fully dehydroxylated α-quartz SiO2(0001) surface terminated by siloxane bridges, reaction Ta(NMe2)5 → Ta(NMe2)4* + NMe2* (dissociative adsorption), 1.44 nm² cell / r²SCAN+rVV10 / ΔZPE (adsorbed reactants → transition state) 0.01 eV / ΔZPE‡ relative to the separated reactants 0.00 eV / vibrational zero-point contribution to the adsorption energy ΔE_ads in the pre-reaction complex -0.01 eV
wurtzite Ga0.67Sc0.33N(0001) film sandwiched between Rh-terminated RhAl(001) electrodes under short-circuit conditions, 8 cation planes thick, ordered alloy with zigzag chains of the rarer cation, CsCl-type RhAl strained to fit the film, abrupt single-domain model / PBEsol on r²SCAN+rVV10 geometries (remark: the same calculation in HSE06 missed its lab check) / electron Schottky barrier height with polarization pointing away from the interface 1.94 eV / conduction-band offset from the electrode Fermi level (P toward the interface) 1.49 eV / Φp (P pointing away from the interface) 1.08 eV / EF − EV at the interface that the polarisation points towards 1.54 eV
hydroxylated (-111) surface of monoclinic HfO2 with 2.3 terminal OH/nm² and 2.3 bridging OH/nm², band of the O-H stretch of OH bonded to two Hf (2 modes per cell) at the reacting site before the step O-H* + RuCp2 → O-Ru(C5H5)* + CpH, 1.3 nm² cell / GGA-PBEsol / mean bond distance of the stretching bonds 0.976 Å
wurtzite AlN (P63mc), S_N-Si_Al associate, charge +1, Cs symmetry / r²SCAN / mean Si–N distance (defect Si to 3 N neighbours) 1.781 Å / total spin moment m_spin 1 μ_B
Pt2Si (I4/mmm), free-standing 0.46 nm diameter [110] nanowire, 6 atoms per repeat, as Pt4Si2, 300 K, current along the wire / PBEsol on rescaled r²SCAN geometries (remark: not checked against measurements; partly reconstructed from the ideal cut) / G_ball 2.03 G₀ / area-normalized ballistic conductance 0.953 ×10¹⁵ S/m² / per-area ballistic conductance ratio (G/A)/(G/A)_bulk 1.76 / σ/σ_bulk in the constant relaxation time approximation with τ = τ_bulk 2.08
Hf at the Σ7 (321)[-111] symmetric tilt grain boundary in bcc Mo, one solute atom per 0.93 nm² / r²SCAN (remark: this method missed its lab check) / solute segregation energy to the lowest-energy site from a substitutional site in bulk Mo (negative if bound) -0.72 eV
Zr(NMe2)4 adsorbed on bare GaAs(110), coverage 0.74 per nm², intact / RPBE-D3//r²SCAN+rVV10 (remark: the same calculation in r2SCAN+rVV10 missed its lab check) / adsorption energy E_ads (negative = exothermic) -1.48 eV
near-interface interstitial H atom in the Al2O3-on-In0.5Ga0.5As(110) stack, 8.0 Å into the In0.5Ga0.5As from interface 2, the lower (110) face of In0.5Ga0.5As against Al2O3, bonded to 1 As at charge +1, bonded to 1 Ga at charge -1 / HSE (remark: one site in one model; one charge is only metastable; its depth differs with its charge; this method missed its lab check) / thermodynamic charge transition level ε(+1/0) referenced to the In0.5Ga0.5As valence band maximum 1.09 eV / distance below the In0.5Ga0.5As CBM of the Fermi level at which charge states +1 and 0 have equal formation energy -0.57 eV / +1/0 CTL referenced to the VBM of amorphous Al2O3 4.45 eV / EC − Et (+1/0, a-Al2O3) 0.99 eV / thermodynamic charge transition level ε(+1/-1) referenced to the In0.5Ga0.5As valence band maximum 0.67 eV / distance below the In0.5Ga0.5As CBM of the Fermi level at which charge states +1 and -1 have equal formation energy -0.15 eV
amorphous MgSiO3, reaction Mg-O + H2 → Mg-H + H-O of one molecule with one Mg-O bond, at one 2.02 Å bond picked for a low product, with the attacked Mg bonded to 5 O, and the leaving O to 1 Si and 2 Mg at angles of 91° and 137° to the bond, at the transition state / r²SCAN+rVV10 (remark: a learned potential made the glass; other bonds change too) / Bader atomic charge Q of the attacked magnesium centre 1.69 e / Bader charge q(O) of the leaving atom -1.50 e / QTAIM charge of the molecule's attacking H atom -0.72 e / Bader effective charge of the H atom that undergoes transfer 0.61 e
Ir(MeCp)(chd) adsorbed on Ir(211) precovered with 7.7 O per nm², 1.82 nm² cell, chd: 1,3-cyclohexadiene / RPBE//rev-vdW-DF2 (remark: the same calculation in rev-vdW-DF2 missed its lab check on clean surfaces; an adsorbate's ring lies on the surface, and has nearly left its metal; an adsorbed state may be short-lived) / E_ads (negative if bound) 1.04 eV
non-crystalline Si2N2O with functional groups at areal densities of 1.7 nm⁻² (NH2), 3.4 nm⁻² (OH) and 3.4 nm⁻² (NH), etch step (*N)(*O)2SiF + HCl(g) → (*N)(*O)SiClF + *OH (HCl breaking the Si-O back bond), at the Si that starts bonded to F at 1.59, O at 1.62, O at 1.62 and N at 1.70 Å, whose 1.62 Å bond breaks, 1.18 nm² cell / transition-state theory on rev-vdW-DF2//r²SCAN+rVV10 (remark: r2SCAN+rVV10 missed its lab check on barriers; its edge-sharing tetrahedra may be unusually reactive; one patch of a glass that a learned potential made; one site of one small amorphous model; the surface is metastable, as it has a lower form) / log10 of the forward rate per vacant site (s⁻¹) from the gas at a reactant partial pressure of 1 Torr and 25 °C -9.9 / log10 of the forward rate per vacant site (s⁻¹) from the gas at a reactant partial pressure of 1 Torr and 250 °C -4.8 / log10 of the forward rate per vacant site (s⁻¹) from the gas at a reactant partial pressure of 1 Torr and 600 °C -2.0
Ru(0001), with a full layer of H in fcc hollows, Mo atom (in C12H31MoN4, which has no bond to the surface; bonded to 4 N) of reacted Mo(NtBu)2(NMe2)2 (turned into C12H31MoN4 (with H from the slab, with no bond to the surface)), coverage 0.63 per nm² / r²SCAN on r²SCAN+rVV10 geometries (remark: other products may be lower; a charge-transfer final state, so the main line may lie higher) / QTAIM charge of Mo in the presence of the core hole, including the hole's charge 1.74 e / screening electrons gained by the adsorbate with the core hole (Bader count, which overstates charge transfer) 0.94
excess oxygen atom in a-Ti60Ni40, in one cell, at the highest saddle of the easiest endless path, with nearby atoms Ti 1.93, Ni 1.96, Ti 1.97, Ti 2.08 Å away, without zero-point energy / r²SCAN (remark: not checked against measurements; for H in metallic glasses such barriers are mostly above the measured ones; a learned potential made the glass) / energy barrier to permeation per permeating atom measured from gas-phase O2 (S = 1) -3.85 eV / activation energy for diffusion 1.99 eV
surface reaction SiClF(a) → SiCl(a) + F(a) on the Si termination of HfSi(210) (unit cell axes b < c < a) / rev-vdW-DF2 / F–Si distance in the transition state, breaking bond 2.29 Å / transition-state imaginary-mode wavenumber with immobile slab atoms, sign dropped 167 cm^-1 / q_ads(TS), net Bader charge -0.93 e / ΔE_ZPE‡ for the forward reaction -0.04 eV
Si28B6P4O75 model of BPSG with three B and two P for every 14 Si, reaction B-O + HBr → B-Br + H-O of one molecule with one B-O bond, at one 1.36 Å bond picked as typical, with the attacked B bonded to 3 O, and the leaving O to 1 B and 1 Si at an angle of 137° to the bond / PBE0-D3(BJ) on r²SCAN+rVV10 geometries (remark: the same calculation in r2SCAN+rVV10 missed its lab check on reaction energies; the glass is a bond-switching model; the attacked bond doesn't fully break) / net reaction energy E_rxn (reference: molecule in vacuum and empty glass matrix, negative values favorable) 0.43 eV
clean θ-TaN(0001) (Ta-terminated), ordered monolayer of the carboxylic acid C19H38O2 (R-COOH → RCOO* + ½ H2, R = octadecyl), 3.84 molecules per nm², 2 per cell / BEEF-vdW on rev-vdW-DF2 geometries (remark: this kind of calculation missed its lab check; such changes were mostly too negative; a carboxylate has bent over, and binds through its carbon too; a packing with broken molecules is lower, so the layer may not last) / work function shift ΔΦ on coating -2.26 eV
low-density amorphous InGaZnO4 (5.24 g/cm³), O atom (of those within 4 Å) whose 1s level changes most at an O vacancy (charge 0) / LAK on r²SCAN geometries (remark: such values missed their lab check; a learned potential made the glass; some sites aren't minima in HSE06; some sites include a lasting rearrangement of the glass) / mean magnitude of the ¹⁷O quadrupolar coupling constant C_Q over 33 sites 3.82 MHz / lowest absolute value of C_Q(¹⁷O) across 33 sites 1.13 MHz / upper end of the range of ¹⁷O C_Q magnitudes across 33 sites 5.73 MHz / 1σ spread in the magnitude of C_Q(¹⁷O) across 33 sites 1.38 MHz
bare tetragonal SrTiO3(001), SrO-ended, recoil ejection of Sr from the surface, kick along the outward normal to the Sr atom, which has 8 Sr-O bonds to the surface and lies 0.19 Å below the highest atom, 1.21 nm² cell at 0 K / r²SCAN molecular dynamics (remark: not checked against measurements) / estimated asymptotic outward kinetic energy of Sr for an initial recoil energy of 11.77 eV 0.29 eV / estimated asymptotic outward kinetic energy of Sr for an initial recoil energy of 12.42 eV 0.84 eV / estimated asymptotic outward kinetic energy of Sr for an initial recoil energy of 15.75 eV 4.03 eV
rutile GeO2 (P42/mnm) with Si on 4.17% of the Ge sites (1.5×10²¹ cm⁻³), periodic array of neutral dopants, at the undoped r2SCAN lattice, no spin-orbit coupling / TASK on r²SCAN geometries (remark: not checked against measurements) / CB velocity ratio (doped/undoped, corrected for zone folding, at the EF expected for 1 e⁻ per dopant) 0.98 / unfolded CB spectral weight at EF assuming 1 e⁻ per dopant 99 % / Si contribution to the conduction band at the energy reached by filling it with one electron per dopant 0.6 % / conduction-band character from the original atom on the dopant site before substitution, at the one-electron-per-dopant Fermi level 2.4 %
gaseous RuFCl2, name: dichlorofluororuthenium / G0W0@ωB97X-D3(BJ)//ωB97X-D3(BJ) (remark: not checked against measurements) / electron binding energy of occupied level 19, numbered downward from the highest with degenerate levels taken together 16.0 eV / electron binding energy of occupied level 20, numbered downward from the highest with degenerate levels taken together 16.0 eV / electron binding energy of occupied level 21, numbered downward from the highest with degenerate levels taken together 16.8 eV / electron binding energy of occupied level 22, numbered downward from the highest with degenerate levels taken together 25.1 eV / electron binding energy of occupied level 23, numbered downward from the highest with degenerate levels taken together 25.5 eV / electron binding energy of occupied level 24, numbered downward from the highest with degenerate levels taken together 35.7 eV
amorphous Ga-Zn-O with Ga:Zn = 1:2, O atom (bonded to 2 Ga and 1 Zn; 3.37 Å from the defect) at an O vacancy (charge 0; the missing O was bonded to 1 Ga and 3 Zn; nearest metals Zn at 1.7 Å, Zn at 1.8 Å, Zn at 1.9 Å, Ga at 3.0 Å and Zn at 3.2 Å) / LAK on r²SCAN geometries (remark: such values missed their lab check; a learned potential made the glass; includes a lasting rearrangement of the glass) / ¹⁷O quadrupole coupling constant (C_Q) 4.35 MHz
fifth transition state in the aqueous cleavage of the Si-N bond of Si(CH3)(NH2)2-NHSiH3 (a cluster model of SiCN) by two HF, 3 further explicit waters, etchant at 1 mol/L, its parts already together, associative path; at this point: H transfer / B3LYP-D4/C-PCM / distance between the central Si and the leaving N 2.040 Å / imaginary frequency magnitude 849 cm^-1
bond scission RuCl4* → RuCl3* + Cl* on Ru/Si-terminated CsCl-structure RuSi(110) bearing 7.2 coadsorbed CH3 per nm², 0.97 nm² cell / harmonic transition-state theory on RPBE//rev-vdW-DF2 (remark: the surface itself rearranges; the layer rearranges into a higher form than its reference, and a lower one may exist; the saddle has no imaginary mode on a rigid slab; may be too fast, as any rise to the separated fragments isn't counted; the reactant is unbound in this method, so this means little) / decadic logarithm of the forward rate coefficient in s⁻¹ at 200 °C 3.2 / decadic logarithm of the forward rate coefficient in s⁻¹ at 300 °C 4.8 / decadic logarithm of the forward rate coefficient in s⁻¹ at 400 °C 6.0
TiN (Fm-3m), ordered alloy with cobalt at a site fraction x = 1/8 on the titanium sublattice, neutral Ti7CoN8 cell of symmetry Fm-3m, in tension along [100], other stresses relaxed / r²SCAN / magnetic moment per 16-atom cell at 12.5% tensile strain 2.32 μ_B / magnetic moment per 16-atom cell at 15% tensile strain 2.14 μ_B / magnetic moment per 16-atom cell at 17.5% tensile strain 1.93 μ_B / magnetic moment per 16-atom cell at 20% tensile strain 1.81 μ_B
V_Ga near the interface of pseudomorphic Al0.25Ga0.75N on GaN(0001), 4.2 Å into the Al0.25Ga0.75N from interface 1, the Ga face, (0001), of GaN against Al0.25Ga0.75N / HSE (remark: one site in one model; the defect moves or rebonds away from this site; this method missed its lab check) / thermodynamic charge transition level ε(+4/+3) referenced to the GaN valence band maximum 0.07 eV / thermodynamic charge transition level ε(+3/0) referenced to the GaN valence band maximum 0.81 eV
bare (0001) face of beta-Si3N4, surface Si atom (bonded to 3 N, and to O of the adsorbate; 0.3 Å below the adsorbate-free surface's top heavy atom; Si-N 1.70 to 1.77 Å, Si-adsorbate O 1.69 Å) beside intact adsorbed CoCp(CO)2, coverage 0.67 per nm² / r²SCAN on r²SCAN+rVV10 geometries (remark: the surface is metastable, as it has a lower form) / net Bader charge of the silicon atom in the ground state 3.07 e / QTAIM charge of Si in the presence of the core hole, including the hole's charge 2.99 e
a-In–Ga–Zn–O with cation ratio In:Ga:Zn = 2:1:3, O atom (bonded to 1 In, 1 Ga and 1 Zn; 3.33 Å from the defect) at interstitial H (charge -1; as H on metal; nearest metals In at 1.9 Å, In at 2.0 Å, In at 3.0 Å, Zn at 3.5 Å and Zn at 3.6 Å) / HSE06 on r²SCAN geometries (remark: such values missed their lab check; a learned potential made the glass; usually not the lowest form at this charge; includes a lasting rearrangement of the glass) / ¹⁷O quadrupole coupling constant (C_Q) 3.55 MHz
V_In near the interface of coherently strained In0.5Ga0.5As on InP(001), 8.1 Å into the In0.5Ga0.5As from interface 1, at a site bonded to 4 As / TASK (remark: one site in one model; the defect moves or rebonds away from this site; not converged with the cell's size; the same calculation in HSE06 missed its lab check) / Hubbard U of the defect level, U_eff, with q = +2 as the middle charge state -0.47 eV / Hubbard U of the defect level, U_eff, with q = +1 as the middle charge state 1.07 eV / Hubbard U of the defect level, U_eff, with q = 0 as the middle charge state -0.88 eV
the reaction Hf(NH2)F4* → Hf(NH)F4* + H* on Hf/N-terminated HfN(100) / RPBE//rev-vdW-DF2 / transition-state energy relative to the adsorbed reactant 1.37 eV
amorphous In-Ga-O with In:Ga = 1:5, Ga atom (bonded to 4 O at 1.85 to 1.87 Å), defect-free, quenched sample 3 / LAK on r²SCAN geometries (remark: such values missed their lab check; a learned potential made the glass) / ⁷¹Ga quadrupolar coupling constant C_Q 24.8 MHz
bare zinc-blende ZnS(110), etch step HF(g) → F (on 1 Zn) + H (on 1 S), with the surface's Zn-S parted (HF splitting its H-F bond, starting over Zn and S), 1.22 nm² cell / transition-state theory on r²SCAN+rVV10 (remark: not checked against measurements) / base-10 logarithm of the forward rate per unoccupied site in s⁻¹, from the gas at 1 Torr, 250 °C 0.8 / base-10 logarithm of the forward rate per unoccupied site in s⁻¹, from the gas at 1 Torr, 600 °C 1.7 / log10 of the rate coefficient in s⁻¹ for crossing the activation barrier from the adsorbed state, 25 °C -1.1 / log10 of the rate coefficient in s⁻¹ for crossing the activation barrier from the adsorbed state, 250 °C 4.8 / log10 of the rate coefficient in s⁻¹ for crossing the activation barrier from the adsorbed state, 600 °C 7.9
4H polytype of SiC (P6₃mc) with thallium substituted for 2.78% of its carbon atoms (1.3×10²¹ dopants per cm³), periodic array of neutral dopants, site beside 4 Si (hexagonal), at the undoped r2SCAN lattice, site symmetry 3m / r²SCAN (remark: not checked against measurements; another form is close in energy, and other methods may prefer it) / mean linear eigenstrain of the cell 1.055 % / relative change in lattice parameter c on relaxing the cell 1.308 % / relative linear expansion perpendicular to c expected on cell optimization 0.928 % / ratio of linear lattice strain to dopant concentration, ε/N 7.85 Å³ / theoretical strain-only band gap change ΔEg on doping -0.017 eV